monoclinic HfO2 (P21/c), Cr on Hf's site, charge +2, spin 1, about C1 symmetry, nucleus: Cr with 6 O at 1.65 to 2.18 Å, part of the defect and with the most spin
functional: HSE06
remark: transition-metal guests' couplings missed their lab check; a lower, rearranged state exists; the orbital term is left out, and may be large
⁵³Cr A-tensor principal component of smallest magnitude: -0.41 MHz
⁵³Cr principal hyperfine coupling constant (intermediate in magnitude): 3.71 MHz
⁵³Cr hyperfine tensor eigenvalue with the largest absolute value: 42.0 MHz
core contribution to the hyperfine constant A_iso(⁵³Cr): 33.0 MHz